Calculated properties

## triclinic Ba3As2P4N8O6 [P-1]
HSE results
computed lowest direct band-gap energy E_dir: 5.351 eV

## tetragonal Zn2GeO4 (zinc germanate) [I-42d], constrained to the Zn2SiO4 lattice
SOGGA11 results
computed lowest direct band-gap energy E_dir: 2.637 eV
expt.: unstrained Zn2GeO4 (R-3): band gap = 4.68 eV

## rhombohedral Ga7NAs6 [R3]
HISS results
computed lowest direct band-gap energy E_dir: 1.515 eV

## monoclinic InAlSe3 [C2/m], pressure: 6 GPa
vdW-DF-cx results
remark: doubtful: the gap is so narrow that the bands may be crossed or inverted
computed lowest direct band-gap energy E_dir: 0.246 eV

## rhombohedral Sc4SSe3Te2 [R3m]
HISS results
computed lowest direct band-gap energy E_dir: 2.318 eV

## hexagonal RbAgSe [P63/mmc], constrained to the RbAgS lattice
HSE results
computed lowest direct band-gap energy E_dir: 1.131 eV

## GaAl4P4As [R3m]
HSE results
computed lowest direct band-gap energy E_dir: 2.692 eV
reciprocal of the direction-averaged inverse hole effective mass: 0.341 mₑ

## tetragonal BeMg3Se4 [I-42m]
B3LYP+SOC results
computed lowest direct band-gap energy E_dir: 4.059 eV

## tetragonal ordered AlAs0.8Sb0.2 [I-4m2], under uniaxial strain of -0.5% in the [001] direction
r²SCAN results
computed lowest direct band-gap energy E_dir: 1.518 eV

## cubic Ba3SiO5 (tribarium silicate) [P-43m]
AM05 results
computed lowest direct band-gap energy E_dir: 3.162 eV

## monoclinic RbHS (rubidium hydrosulfide) [P21/m], (010) in-plane biaxial strain of +1.5%, no out-of-plane cell relaxation
r2SCAN+D3(BJ)-ATM results
computed lowest direct band-gap energy E_dir: 3.655 eV

## Ag2In2TeSe3 [C2]
r²SCAN results
computed lowest direct band-gap energy E_dir: 0.423 eV